Calculated properties

Formula  Case  Method  Length of the first reactant's scandium–nitrogen bond undergoing reaction [Å]  Sc–N Mayer bond order in the first reactant (reacting bond)  Sc Hirshfeld charge (first reactant) [e]  Length of the reacting Al–Cl bond in the second reactant [Å]  Mayer bond order in reactant 2 of the Al–Cl bond involved in the reaction  Hirshfeld charge on Al in the second reactant [e]
gas-phase ligand exchange Sc(Me-amd)Cp2 + AlCl3 → ScCp2Cl + Al(Me-amd)Cl2  Me-amd: N,N'-dimethylacetamidinate  ωB97X-D3(BJ)  2.18  1.16  0.42  2.07  1.27  0.54